DFT results

Ba2RuTlO6 in Fm-3m by rSCAN (remark: not the ground state; doubtful: the gap is so narrow that the bands may be inverted) → CBM effective mass 0.23 mₑ
Na2In2TeSe3 in C2 by SCAN+rVV10 → CBM effective mass 0.22 mₑ
Li9NSe3 in Pm-3m by TASK → CBM effective mass 0.34 mₑ
SrGaAs in P3m1 by r²SCAN → CBM effective mass 0.31 mₑ
Mg3Zn2O5 in C2/m by PBEsol+U → CBM effective mass 0.29 mₑ
HfGeO4 in I41/amd by LDA → CBM effective mass 0.45 mₑ
La2O2Te in P-3m1 by PBEsol → CBM effective mass 0.70 mₑ
AgLaF4 in P4/mmm by r²SCAN → CBM effective mass 0.57 mₑ
HgZn3Se3Te in P3m1 by MN15-L → CBM effective mass 0.10 mₑ
ReAlSn in P4/nmm by LAK → CBM effective mass 0.48 mₑ
Sc2AlGaN4 in C2/m by r²SCAN+SOC (remark: doubtful) → CBM effective mass 0.46 mₑ
Be2CdZn2Te5 in R3m by r²SCAN+SOC → CBM effective mass 0.15 mₑ
Pb4CdTeSe4 in I4/m by BEEF-vdW → CBM effective mass 0.21 mₑ
Ag3InGa2O6 in C2/m by r²SCAN+D4 → CBM effective mass 0.33 mₑ
LiC2N3 in Cmcm by rVV10 → CBM effective mass 1.07 mₑ
Cs2KNaOAt2 in Immm by HSE06 → CBM effective mass 0.31 mₑ
InGaBP3 in Cm by HSE06 → CBM effective mass 0.35 mₑ
Sc2MoO6 in I-42m by vdW-DF-cx → CBM effective mass 2.36 mₑ
InSeO3F in P21/m by PBEsol → CBM effective mass 0.59 mₑ
HgMg3S3Te in R3m by PBEsol (remark: doubtful: the gap is so narrow that the bands may be inverted) → CBM effective mass 0.09 mₑ
In2Ga2Al3P7 in R3m by r²SCAN → CBM effective mass 0.39 mₑ
Au2SiS3 in Cmc21 by PBEsol → CBM effective mass 0.40 mₑ
NaSr2InI5Br in P1 by PBEsol → CBM effective mass 0.83 mₑ
Mg3HgO4 in Imm2 by r²SCAN → CBM effective mass 0.28 mₑ